DFT results

When the recoil ejection of HfF from the surface of rearranged form of amorphous HfO2 with F, then modified (O replaced by 2 F: 1.7 per nm²) (kick along the outward normal to the group HfF as a whole, which has 1 Hf-O and 6 Hf-F bonds to the surface and whose Hf lies 1.76 Å below the highest atom, 1.19 nm² cell at 0 K) is calculated with r2SCAN (remark: a learned potential made the glass; on a coarse k-mesh that may miss the band edges), the calculated slab Eg before the momentum kick is 4.38 eV.